First-principles data

ωB97M-V//r²SCAN+rVV10 predicts that acetic acid adsorbed on amorphous Ta2O5 with 4.7 OH per nm² (coverage 0.79 per nm², reacted: split into C2H3O2 (on Ta) and H (on O), 1 O-H bond opened) (remark: not checked against measurements; one small patch, and a learned potential made the glass; the surface is metastable, as it has a lower form; other products may be lower) has a reaction energy for chemisorption from the gas, with reaction at the surface (negative = exothermic) of -1.50 eV.
rev-vdW-DF2//r²SCAN+rVV10 gives SiH$_{2}$I$_{2}$ on the clean bixbyite In$_{2}$O$_{3}$(111) surface (coverage 0.56 per nm², reacted: split into SiH2I (on O) and I (on In), 1 I-Si bond opened) (remark: not checked against measurements; other products may be lower) a reaction energy for chemisorption from the gas, with reaction at the surface (negative = exothermic) of -3.32 eV.
r²SCAN+rVV10 predicts that O$_{3}$ adsorbate on β-phase Si$_{3}$N$_{4}$(0001) with 6.0 Cl and 6.0 NH per nm² (coverage 0.67 per nm², reacted: O3Cl (with Cl from the surface, on Si)) (remark: not checked against measurements; other products may be lower) has a reaction energy for chemisorption from the gas, with reaction at the surface (negative = exothermic) of -0.55 eV.
RPBE-D3//r²SCAN+rVV10 predicts that SF$_{6}$ adsorbed on bare hexagonal La$_{2}$O$_{3}$(0001) (coverage 0.83 per nm², reacted: split into SF4 (on La) and 2 × F (on La), 2 S-F bonds opened) (remark: not checked against measurements; other products may be lower) has a reaction energy for chemisorption from the gas, with reaction at the surface (negative = exothermic) of -1.54 eV.
r²SCAN+rVV10 gives NO on a Ge(100)-(2×1) slab whose dimers each hold one OH and one H, with all OH on the same side of the row (coverage 0.78 per nm², reacted: its N on 2 Ge, inserted into a surface bond, and in the surface 1 Ge-Ge bond opened) (remark: not checked against measurements; other products may be lower) a reaction energy for chemisorption from the gas, with reaction at the surface (negative = exothermic) of -0.91 eV.
ωB97M-V//r²SCAN+rVV10 gives Hf(NMe2)4 adsorbed on GaAs(110), with one OH on each top Ga and one H on each top As (coverage 0.74 per nm², reacted: HfC8H26N4 (with H2 from the surface, on O)) (remark: not checked against measurements; the surface is metastable, as it has a lower form; other products may be lower) a reaction energy for chemisorption from the gas, with reaction at the surface (negative = exothermic) of -4.28 eV.
ωB97M-V//r²SCAN+rVV10 predicts that O$_{3}$(ads) on bare monoclinic-phase ZrO$_{2}$(001) (coverage 0.93 per nm², reacted: split into O2 (on Zr) and O (on O and Zr), 1 O-O bond opened) (remark: the surface is metastable, as it has a lower form; other products may be lower) has a reaction energy for chemisorption from the gas, with reaction at the surface (negative = exothermic) of -2.29 eV.
vdW-DF2 gives TiN(111) with a full layer of F in place of the next N layer, with adsorbed MoO$_{2}$Cl$_{2}$ (coverage 1.08 per nm², reacted: split into MoOFCl2 (with F from the surface, unbound) and O (on Ti), 1 Mo-O bond opened) (remark: not checked against measurements; an idealized termination; other products may be lower) a reaction energy for chemisorption from the gas, with reaction at the surface (negative = exothermic) of -0.95 eV.
r²SCAN+rVV10 gives SiH$_{3}$(NiPr$_{2}$) adsorbed on hydroxylated wurtzite ZnO(0001) with 5.6 bridging OH per nm² (coverage 0.92 per nm², reacted: split into SiC6H16N (on O) and H (on Zn), 1 Si-H bond opened) (remark: not checked against measurements; the slab has an unscreened polarization field; other products may be lower) a reaction energy for chemisorption from the gas, with reaction at the surface (negative = exothermic) of -2.16 eV.
vdW-DF2 gives CF$_{2}$ adsorbed at the bare (110) facet of IrO$_{2}$ (coverage 0.83 per nm², reacted: split into CF (on Ir and O) and F (on Ir), 1 C-F bond opened) (remark: the same calculation in r2SCAN+rVV10 missed its lab check; the thin slab distorts; other products may be lower) a reaction energy for chemisorption from the gas, with reaction at the surface (negative = exothermic) of -4.10 eV.
r²SCAN+rVV10 predicts that AlMe2(OiPr) adsorbed on bare θ-TaN(0001), ending in Ta (coverage 1.12 per nm², reacted: split into AlC5H12O (on Ta) and H (on Ta), 1 C-H bond opened) (remark: this method missed its lab check; counts from the monomer, though the vapour can be largely dimers; the surface is metastable, as it has a lower form; other products may be lower) has a reaction energy for chemisorption from the gas, with reaction at the surface (negative = exothermic) of -5.44 eV.
rev-vdW-DF2//r²SCAN+rVV10 predicts that GaN(0001) with OH on three of every four top Ga atoms and H$_{2}$O on the fourth, with adsorbed H$_{2}$O$_{2}$ (coverage 0.95 per nm², reacted: split into O2H (on Ga) and H (on O), 1 O-H bond opened) (remark: not checked against measurements; the slab has an unscreened polarization field; the surface is metastable, as it has a lower form; other products may be lower) has a reaction energy for chemisorption from the gas, with reaction at the surface (negative = exothermic) of -0.90 eV.
HSE06-D3//r²SCAN+rVV10 predicts that CF$_{2}$ on InP(100) (2×2) with P dimers each bearing a single H (coverage 0.72 per nm², reacted: its C on 2 P, inserted into a surface bond, and in the surface 1 P-P bond opened) (remark: not checked against measurements; other products may be lower) has a reaction energy for chemisorption from the gas, with reaction at the surface (negative = exothermic) of -2.21 eV.
HSE06-D3//r²SCAN+rVV10 predicts that Si(OEt)4 adsorbed on bare monoclinic HfO2(001) (coverage 0.95 per nm², reacted: split into SiC6H15O3 (on Hf and O) and C2H5O (on Hf), 1 Si-O bond opened) (remark: not checked against measurements; the surface is metastable, as it has a lower form; other products may be lower) has a reaction energy for chemisorption from the gas, with reaction at the surface (negative = exothermic) of -4.54 eV.
r²SCAN+rVV10 predicts that CF3 adsorbed on amorphous Al2O3 with 7.2 OH per nm² (coverage 0.90 per nm², reacted: split into COF2 (with O from the surface, unbound) and F (on Al), 1 C-F bond opened) (remark: not checked against measurements; electrons probably enter the slab's conduction band, so it's sensitive to the cell and method; one small patch, and a learned potential made the glass; the surface is metastable, as it has a lower form; other products may be lower) has a reaction energy for chemisorption from the gas, with reaction at the surface (negative = exothermic) of -0.32 eV.
r²SCAN+rVV10 predicts that EtSH adsorbed on bare diamond(100), with symmetric dimers (2×1) (coverage 0.99 per nm², reacted: split into C2H5S (on C) and H (on C), 1 S-H bond opened) (remark: this method missed its lab check; other products may be lower) has a reaction energy for chemisorption from the gas, with reaction at the surface (negative = exothermic) of -3.78 eV.